First-principles data

VCoB (Pnma, No. 62), face: (1 1 2) by a learned potential, on slabs that it relaxed and DFT didn't -> mean surface energy of the equilibrium shape, from slabs that a learned potential relaxed and DFT didn't 3.44 J/m², share of the equilibrium shape on its main form of face, from slabs that a learned potential relaxed and DFT didn't 28 %, flatness of the equilibrium shape, from slabs that a learned potential relaxed and DFT didn't 1.03, elongation of the equilibrium shape, from slabs that a learned potential relaxed and DFT didn't 1.01, sphericity of the equilibrium shape, from slabs that a learned potential relaxed and DFT didn't 0.96, share of the equilibrium shape on {112}, from slabs that a learned potential relaxed and DFT didn't 28 %
NaIn3P2Te2 (P-4m2, No. 115), face: (0 0 1) by a learned potential, on slabs that it relaxed and DFT didn't -> mean surface energy of the equilibrium shape, from slabs that a learned potential relaxed and DFT didn't 0.43 J/m², share of the equilibrium shape on its main form of face, from slabs that a learned potential relaxed and DFT didn't 53 %, flatness of the equilibrium shape, from slabs that a learned potential relaxed and DFT didn't 2.42, elongation of the equilibrium shape, from slabs that a learned potential relaxed and DFT didn't 1, sphericity of the equilibrium shape, from slabs that a learned potential relaxed and DFT didn't 0.81, share of the equilibrium shape on {001}, from slabs that a learned potential relaxed and DFT didn't 53 %
K4MgWN4 (I222) by a learned potential, on slabs that it relaxed and DFT didn't -> mean surface energy of the equilibrium shape, from slabs that a learned potential relaxed and DFT didn't 0.74 J/m², share of the equilibrium shape on its main form of face, from slabs that a learned potential relaxed and DFT didn't 34 %, flatness of the equilibrium shape, from slabs that a learned potential relaxed and DFT didn't 1.36, elongation of the equilibrium shape, from slabs that a learned potential relaxed and DFT didn't 1.46, sphericity of the equilibrium shape, from slabs that a learned potential relaxed and DFT didn't 0.89
LaInTe (P4/nmm, No. 129) by a learned potential, on slabs that it relaxed and DFT didn't -> mean surface energy of the equilibrium shape, from slabs that a learned potential relaxed and DFT didn't 0.61 J/m², share of the equilibrium shape on its main form of face, from slabs that a learned potential relaxed and DFT didn't 53 %, flatness of the equilibrium shape, from slabs that a learned potential relaxed and DFT didn't 1.24, elongation of the equilibrium shape, from slabs that a learned potential relaxed and DFT didn't 1, sphericity of the equilibrium shape, from slabs that a learned potential relaxed and DFT didn't 0.93
Zr2RuSb2 (Pn-3m, No. 224) by a learned potential, on slabs that it relaxed and DFT didn't -> mean surface energy of the equilibrium shape, from slabs that a learned potential relaxed and DFT didn't 1.23 J/m², share of the equilibrium shape on its main form of face, from slabs that a learned potential relaxed and DFT didn't 72 %, flatness of the equilibrium shape, from slabs that a learned potential relaxed and DFT didn't 1, elongation of the equilibrium shape, from slabs that a learned potential relaxed and DFT didn't 1, sphericity of the equilibrium shape, from slabs that a learned potential relaxed and DFT didn't 0.97
KW4N6 (P-6m2, No. 187) by a learned potential, on slabs that it relaxed and DFT didn't -> mean surface energy of the equilibrium shape, from slabs that a learned potential relaxed and DFT didn't 1.15 J/m², share of the equilibrium shape on its main form of face, from slabs that a learned potential relaxed and DFT didn't 48 %, flatness of the equilibrium shape, from slabs that a learned potential relaxed and DFT didn't 2.63, elongation of the equilibrium shape, from slabs that a learned potential relaxed and DFT didn't 1, sphericity of the equilibrium shape, from slabs that a learned potential relaxed and DFT didn't 0.81
BaSrPt (R-3m, No. 166) by a learned potential, on slabs that it relaxed and DFT didn't -> mean surface energy of the equilibrium shape, from slabs that a learned potential relaxed and DFT didn't 0.41 J/m², share of the equilibrium shape on its main form of face, from slabs that a learned potential relaxed and DFT didn't 41 %, flatness of the equilibrium shape, from slabs that a learned potential relaxed and DFT didn't 1.98, elongation of the equilibrium shape, from slabs that a learned potential relaxed and DFT didn't 1, sphericity of the equilibrium shape, from slabs that a learned potential relaxed and DFT didn't 0.85
NaLiGe2N2 (P6_3/mmc, No. 194), face: (0 0 1) by a learned potential, on slabs that it relaxed and DFT didn't -> mean surface energy of the equilibrium shape, from slabs that a learned potential relaxed and DFT didn't 0.87 J/m², share of the equilibrium shape on its main form of face, from slabs that a learned potential relaxed and DFT didn't 37 %, flatness of the equilibrium shape, from slabs that a learned potential relaxed and DFT didn't 1.05, elongation of the equilibrium shape, from slabs that a learned potential relaxed and DFT didn't 1, sphericity of the equilibrium shape, from slabs that a learned potential relaxed and DFT didn't 0.92, share of the equilibrium shape on {001}, from slabs that a learned potential relaxed and DFT didn't 26 %